Calculations on HgZn₅Se₄Te₂ in P31m with DFT-r2SCAN yield a V/N of 25.7 Å^3/atom. Calculations on Sr2Cr2O5 in Pmmm (no spin) with r²SCAN-L yield a V/N of 12.2 Å^3/atom. Calculations on HfZr2GeS8 in C222 with DFT-PBEsol yield a V/N of 23.4 Å^3/atom. Calculations on MoSi2-type Cr₂Al (at p = 2 GPa) with PET-OMat-S (machine-learned potential) yield a V/N of 12.4 Å^3/atom.